clean TiN (100) facet, reaction [C2H5S]* + Mo(CO)6 → [C2H5S]Mo(CO)5* + CO at a full inhibitor layer of diethyl sulfide (bound by Et2S → C2H5S* + C2H5*; 2.2 per nm²), less one molecule per cell,, 1.78 nm² supercell | r2SCAN+rVV10 (remark: an unconfirmed saddle) | Bader partial charge on the reacting S atom in the transition-state structure -0.49 e | Bader partial charge on the reacting Mo atom in the transition-state structure 1.46 e | Bader partial charge on the reacting C atom in the transition-state structure 1.04 e
bare W(110), reaction C2H5S* + H2 → C2H6S + H* at a full inhibitor layer of diethyl sulfide (bound by Et2S → C2H5S* + C2H5*; 2.7 per nm²), 1.48 nm² cell | r2SCAN+rVV10 (remark: the reference surface relaxed to a lower form; the saddle covers only an earlier part of the step) | Bader partial charge on the reacting S atom in the transition-state structure -0.73 e
clean Mo(110), reaction C6H5S* + H2 → PhSH + H* at a full inhibitor layer of benzenethiol (bound by PhSH → C6H5S* + ½ H2; 2.0 per nm²), 1.54 nm² supercell | r2SCAN+rVV10 (remark: the saddle covers only an earlier part of the step; the saddle may be that of another motion) | Bader partial charge on the reacting S atom in the transition-state structure -0.48 e
OH-terminated amorphous HfO₂ (6.7 OH nm⁻²), reaction [C2H5S2]* + HfCl4 → Cl* + [C2H5S2]HfCl3 at a full inhibitor layer of 1,2-ethanedithiol (bound by ethanedithiol + OH* → C2H5S2* + H2O; 3.3 per nm²), 1.19 nm² supercell | r2SCAN+rVV10 (remark: an unconfirmed saddle; one patch of a glass that a learned potential made) | Bader partial charge on the reacting S atom in the transition-state structure -0.64 e | Bader partial charge on the reacting Cl atom in the transition-state structure -0.70 e